| Formula | Symmetry | Case | measured | Theory | Remark | Result |
|---|---|---|---|---|---|---|
| Tl2Ag2SnS4 | Ibam | - | - | MACE-MPA-0 (machine-learned potential) | - | K0 27 GPa |
| HfSi5C6 | P3m1 | - | - | PBE | - | me* 0.94 m0 |
| PtS2 | #164 | under uniaxial strain of -0.5% in the [11-20] direction | - | MACE-MPA-0+D3(BJ) (machine-learned potential) | doubtful: it relaxed to a cell whose proportions differ from the given one's by over 8% | lowest zone-centre optic mode frequency (negative when imaginary) 277.0 cm-1 |
| K2PtH4 | #139 | under uniaxial strain of -2.4% in the [100] direction | - | PBE | - | average volume per atom 18.6 Å³/atom |
| cubic BP | - | - | bulk modulus = 170 GPa (zincblende) | PET-OMat-S (machine-learned potential) | - | K0 151 GPa |
| WSeS | - | two-dimensional crystal, +1.5% uniaxial strain along the shortest lattice vector | - | PBEsol | - | computed bandgap energy 1.57 eV |
| Sn | #74 | - | Sn (α): band gap = 0.0 eV (0 K, direct) | PBEsol | - | computed bandgap energy 0.00 eV |
| Bi2Sc2Se3Te3 | #8 | - | - | PET-OMat-S+D3(BJ) (machine-learned potential) | - | average volume per atom 28.5 Å³/atom |